Simulation summary

At the PBEsol level, the band of the O-H stretch of weakly hydrogen-bonded OH bonded to Si (mixed with the O-H stretch of OH bonded to Si; the higher in wavenumber of 2 such; one mode per cell) at the reacting site after the step O-SiMe3* + AlMe3 → O-AlMe2* + SiMe4 (earlier: SiMe3(NMe2) binds at O-H and loses NMe2 as HNMe2) on α-cristobalite SiO2(101) with 4.9 single silanols per nm² (1.6 nm² cell) (remark: not checked against measurements; the product may have lower forms; rough, from few k-points) shows an in-plane IR intensity per cell (x + y) of 430 km/mol.